crystal; symmetry; case; functional; substitutional energy [eV]
K₂Na₂SeTe; P4mm; Rb_{Na}, 1 in 8; hybrid DFT (HSE06); 0.74